r2SCAN+rVV10 predicts that an N atom (in C2H8N, which has no bond to the surface; bonded to 2 H and 2 C; donating 2 H bonds to O) of reacted HNMe2 (turned into C2H8N (with H from the slab, with no bond to the surface)) on AlN(0001) with its top Al layer fully capped by OH and H2O in a 3:1 ratio (coverage 1.00 per nm²) (remark: the slab has an unscreened polarization field; the surface is metastable, as it has a lower form; other products may be lower) has a distance from N to its nearest bonded H neighbour of 1.04 angstrom, a longest N–H bond of 1.09 angstrom, a d_N-C of 1.47 angstrom, a shortest H···O distance as hydrogen-bond donor of 1.49 angstrom and a vertical position with respect to the top non-H surface atom prior to adsorption of 1.9 angstrom. r2SCAN+rVV10 gives a surface N atom (bonded to 3 H and Ga; donating an H bond to Br, donating an H bond to N; 0.1 Å above the adsorbate-free surface's top heavy atom) beside reacted HBr (split into Br (with no bond to the surface) and H (on N)) on GaN(10-10) with one NH2 on each surface Ga atom and one H on each surface N atom (coverage 1.01 per nm²) (remark: other products may be lower) a distance from N to its nearest bonded H neighbour of 1.02 angstrom, a longest N–H bond of 1.05 angstrom, a d_N-Ga of 1.98 angstrom, a H···N distance as donor D in D–H···N of 1.87 angstrom and a H···Br distance as donor D in D–H···Br of 2.24 angstrom. r2SCAN+rVV10 gives an N atom (bonded to 2 H and C) of intact adsorbed aniline on bare Pd(111) (coverage 0.95 per nm²) a distance from N to its nearest bonded H neighbour of 1.01 angstrom, a longest N–H bond of 1.02 angstrom, a d_N-C of 1.37 angstrom and a vertical position with respect to the top non-H surface atom prior to adsorption of 2.7 angstrom. r2SCAN+rVV10 gives an N atom (in Cl3H5HfN3Ti; bonded to 2 H and Hf; donating an H bond to N) of the adsorbed product of the step Hf-N-H* + TiCl4 → Hf-N-TiCl3* + HCl (earlier: HfCl4 binds at N-H and loses Cl as HCl, then NH3 replaces the grafted group's Cl with NH2, releasing HCl (three times)) on β-Si3N4(0001) with 6.0 NH2 and 6.0 NH per nm² (coverage 0.67 per nm²) (remark: the product may have lower forms) a distance from N to its nearest bonded H neighbour of 1.01 angstrom, a longest N–H bond of 1.02 angstrom, a d_N-Hf of 2.02 angstrom, a H···N distance as donor D in D–H···N of 2.17 angstrom and a vertical position with respect to the top non-H surface atom prior to adsorption of 1.4 angstrom.